Within RPBE, adsorbed O atom on the bare (111) surface of rhodium (coverage 1.01 per nm²) is found to have a shortest bond from adsorbate O to surface Rh of 2.00 angstrom.